C4H4AgF4N2NbO (Cmce) by r2SCAN+rVV10 (remark: elastically unstable) → second-order elastic constant C44 10.6 GPa, second-order elastic constant C55 5.0 GPa, second-order elastic constant C66 -1.1 GPa
ScNi2B (P6222) by r2SCAN → second-order elastic constant C11 265 GPa, second-order elastic constant C12 124 GPa, second-order elastic constant C13 133 GPa, second-order elastic constant C33 212 GPa, second-order elastic constant C44 66.2 GPa
rhombohedral Mg2Pt3Sb (R-3m) by r2SCAN → second-order elastic constant C11 228 GPa, second-order elastic constant C12 86.0 GPa, second-order elastic constant C13 100 GPa, second-order elastic constant C33 281 GPa, second-order elastic constant C44 41.0 GPa, second-order elastic constant C14 16.6 GPa
triclinic YMo16O44 (P1) by r2SCAN+U → second-order elastic constant C44 20.3 GPa, second-order elastic constant C55 19.2 GPa, second-order elastic constant C66 35.5 GPa, second-order elastic constant C14 3.2 GPa, second-order elastic constant C15 1.7 GPa, second-order elastic constant C16 0.8 GPa
monoclinic La2CuPtO6 (P21/c) by r2SCAN (remark: elastically unstable) → second-order elastic constant C11 236 GPa, second-order elastic constant C12 140 GPa, second-order elastic constant C13 127 GPa, second-order elastic constant C22 172 GPa, second-order elastic constant C23 117 GPa, second-order elastic constant C33 318 GPa
orthorhombic Ba2ZnZrSe5 (Cmc21) by r2SCAN+rVV10 → second-order elastic constant C11 98.3 GPa, second-order elastic constant C12 26.8 GPa, second-order elastic constant C13 33.4 GPa, second-order elastic constant C22 58.4 GPa, second-order elastic constant C23 33.1 GPa, second-order elastic constant C33 65.8 GPa
MgZn4Al2 (I4/mmm) by r2SCAN → second-order elastic constant C11 131 GPa, second-order elastic constant C12 42.6 GPa, second-order elastic constant C13 56.0 GPa, second-order elastic constant C33 130 GPa, second-order elastic constant C44 24.7 GPa, second-order elastic constant C66 16.8 GPa
hexagonal Ca6AuSb2 (P-62m) by r2SCAN+rVV10 → second-order elastic constant C11 74.4 GPa, second-order elastic constant C12 25.2 GPa, second-order elastic constant C13 25.3 GPa, second-order elastic constant C33 70.2 GPa, second-order elastic constant C44 31.5 GPa
triclinic Mg2MnAsO6 (P1) by r2SCAN+U → second-order elastic constant C11 337 GPa, second-order elastic constant C12 135 GPa, second-order elastic constant C13 110 GPa, second-order elastic constant C22 304 GPa, second-order elastic constant C23 98.4 GPa, second-order elastic constant C33 298 GPa
double perovskite Ba2DyReO6 by r2SCAN → second-order elastic constant C11 269 GPa, second-order elastic constant C12 101 GPa, second-order elastic constant C44 62.3 GPa
rhombohedral AgCu3O2 (R-3m) by r2SCAN → second-order elastic constant C11 103 GPa, second-order elastic constant C12 69.4 GPa, second-order elastic constant C13 79.3 GPa, second-order elastic constant C33 98.8 GPa, second-order elastic constant C44 5.5 GPa, second-order elastic constant C14 -2.1 GPa
triclinic YPSe3S (P-1) by r2SCAN+rVV10 → second-order elastic constant C11 67.0 GPa, second-order elastic constant C12 11.9 GPa, second-order elastic constant C13 13.6 GPa, second-order elastic constant C22 59.5 GPa, second-order elastic constant C23 8.2 GPa, second-order elastic constant C33 23.5 GPa
triclinic Gd2Si2O7 (gadolinium pyrosilicate) (P-1) by r2SCAN → second-order elastic constant C45 10.0 GPa, second-order elastic constant C46 5.2 GPa, second-order elastic constant C56 -2.9 GPa
orthorhombic ScHf2Zr7 (Immm) by r2SCAN → second-order elastic constant C44 27.1 GPa, second-order elastic constant C55 39.6 GPa, second-order elastic constant C66 52.1 GPa
triclinic Nb2S9 (P-1) by r2SCAN+rVV10 → second-order elastic constant C44 20.6 GPa, second-order elastic constant C55 17.2 GPa, second-order elastic constant C66 13.6 GPa, second-order elastic constant C14 6.3 GPa, second-order elastic constant C15 8.8 GPa, second-order elastic constant C16 7.8 GPa
hexagonal Hf6AuSb2 (P-62m) by r2SCAN → second-order elastic constant C11 224 GPa, second-order elastic constant C12 95.4 GPa, second-order elastic constant C13 100 GPa, second-order elastic constant C33 169 GPa, second-order elastic constant C44 78.7 GPa
monoclinic Al2O3 (alumina) (P21/m) by r2SCAN → second-order elastic constant C46 7.0 GPa
trigonal BaSrMg2In2 (P-3m1) by r2SCAN → second-order elastic constant C11 75.6 GPa, second-order elastic constant C12 16.2 GPa, second-order elastic constant C13 11.7 GPa, second-order elastic constant C33 45.2 GPa, second-order elastic constant C44 16.4 GPa, second-order elastic constant C14 -0.4 GPa
tetragonal LaIn(AsO4)2 (I-4) by r2SCAN → second-order elastic constant C11 230 GPa, second-order elastic constant C12 139 GPa, second-order elastic constant C13 105 GPa, second-order elastic constant C33 172 GPa, second-order elastic constant C44 25.4 GPa, second-order elastic constant C66 70.2 GPa
monoclinic Bi2Se3 (bismuth selenide) (C2/m) by r2SCAN+rVV10 → second-order elastic constant C44 32.1 GPa, second-order elastic constant C55 11.7 GPa, second-order elastic constant C66 0.3 GPa, second-order elastic constant C15 -7.8 GPa, second-order elastic constant C25 4.7 GPa, second-order elastic constant C35 -4.1 GPa
C6H8BaN6O8 (P-1) by r2SCAN+rVV10 → second-order elastic constant C24 1.5 GPa, second-order elastic constant C25 5.6 GPa, second-order elastic constant C26 -17.2 GPa, second-order elastic constant C34 5.7 GPa, second-order elastic constant C35 10.7 GPa, second-order elastic constant C36 -10.8 GPa
triclinic Rb2W2O3(O2)4·3H2O (P-1) by r2SCAN → second-order elastic constant C11 33.2 GPa, second-order elastic constant C12 18.6 GPa, second-order elastic constant C13 17.2 GPa, second-order elastic constant C22 44.9 GPa, second-order elastic constant C23 16.2 GPa, second-order elastic constant C33 41.2 GPa
CsCO2N6 (P21/c) by r2SCAN → second-order elastic constant C46 3.7 GPa
rhombohedral CaAu4InGa2 (R-3m) by r2SCAN → second-order elastic constant C11 130 GPa, second-order elastic constant C12 80.0 GPa, second-order elastic constant C13 67.9 GPa, second-order elastic constant C33 62.7 GPa, second-order elastic constant C44 21.3 GPa, second-order elastic constant C14 -6.9 GPa